| Crystal | Functional | Density [g/cm3] | ⟨d_NN⟩ [Å] | Length of lattice vector a [Å] | Average distance from the Cd site to its 12 nearest neighbors [Å] | experimental value |
|---|---|---|---|---|---|---|
| fcc elemental cadmium | PBEsol | 8.912 | 3.094 | 4.376 | 3.094 | Cd (hexagonal, P63/mmc): density = 8.642 g/cm³ (293 K) |